First-principles data

Within optB88-vdW//rev-vdW-DF2, the reaction Ti(N(CH3)2)4* → Ti(CH3NCH2)(N(CH3)2)3* + H* on Si-terminated C49-TiSi2(021) (axes a < c < b) (remark: the same calculation in rev-vdW-DF2 missed its lab check) is found to have an intrinsic activation energy of the surface step, from the adsorbed reactant of 1.06 eV and an energy of the activated complex relative to the reactant in the gas phase of -0.75 eV.